{"compound": "monoclinic Sr₂CePaP₄", "space_group": "P2/m", "method": "HSE", "calculated band gap [eV]": 0.7}
{"compound": "orthorhombic BiGaO₃", "space_group": "Pnma", "method": "r²SCAN", "calculated band gap [eV]": 3.4}
{"compound": "C4H4N8O2", "space_group": "P21/c", "method": "HSE", "calculated band gap [eV]": 3.3}
{"compound": "monoclinic Ca₂PaPuAs₄", "space_group": "P2/m", "method": "HSE", "calculated band gap [eV]": 0.1}
{"compound": "orthorhombic K₄AuOBr", "space_group": "Cmcm", "method": "r2SCAN+rVV10", "calculated band gap [eV]": 1.2}
{"compound": "triclinic C₁₇H₂₃Cl₂N₃O₂Zn", "space_group": "P1", "method": "HSE", "calculated band gap [eV]": 3.8}
{"compound": "V2O3F3", "space_group": "P1", "method": "HSE", "calculated band gap [eV]": 2.9}
{"compound": "monoclinic SmTiO₃Cl", "space_group": "C2/m", "method": "HSE", "remark": "4f levels left out", "calculated band gap [eV]": 5.0}
{"compound": "tetragonal Y₂Ni₂Au", "space_group": "P4/mbm", "method": "r²SCAN", "calculated band gap [eV]": 0.0}
{"compound": "monoclinic NaUGeO₅", "space_group": "C2/c", "method": "r2SCAN+U", "calculated band gap [eV]": 2.6}
{"compound": "tetragonal Co₃Al", "space_group": "P4/mmm", "method": "HSE", "calculated band gap [eV]": 0.0}
{"compound": "La2CuO4", "space_group": "Cmce", "method": "HSE", "calculated band gap [eV]": 3.3}
{"compound": "CaEu2Po3", "space_group": "P-3m1", "method": "HSE", "calculated band gap [eV]": 1.1}
{"compound": "SrTa3Se6", "space_group": "P63/mcm", "method": "HSE", "calculated band gap [eV]": 0.0}
{"compound": "orthorhombic SOBr₂", "space_group": "Pca2₁", "method": "HSE", "calculated band gap [eV]": 3.6}
{"compound": "hexagonal Ba₂Mg₂Sb₂O", "space_group": "P6₃/mmc", "method": "HSE", "calculated band gap [eV]": 1.4}
{"compound": "tetragonal Y₂MgSe₄", "space_group": "I4̄2d", "method": "HSE", "calculated band gap [eV]": 2.6}
{"compound": "monoclinic IrClF₄", "space_group": "P2₁", "method": "HSE", "calculated band gap [eV]": 1.5}
{"compound": "UO2(SeO4)", "space_group": "P21/c", "method": "HSE", "calculated band gap [eV]": 4.4}
{"compound": "monoclinic Cs₃Sr₂UTe₆", "space_group": "C2/m", "method": "HSE", "calculated band gap [eV]": 1.5}
{"compound": "C4H6AuClN2", "space_group": "P-1", "method": "HSE", "calculated band gap [eV]": 4.4}
{"compound": "triclinic LiCa₂Mn₂Si₅O₁₄(OH)", "space_group": "P1̄", "method": "HSE", "calculated band gap [eV]": 4.8}
{"compound": "monoclinic BaAg₂GeF₈", "space_group": "P2/m", "method": "HSE", "calculated band gap [eV]": 3.8}
{"compound": "tetragonal Mg₂ZrS₄", "space_group": "P4₁22", "method": "HSE", "calculated band gap [eV]": 2.4}